Simulation summary

[r2SCAN] Mn2SeSO8 in Amm2, biaxial ε∥ = -1%, (001) plane: total magnetic moment per atom = 0.83 μB per atom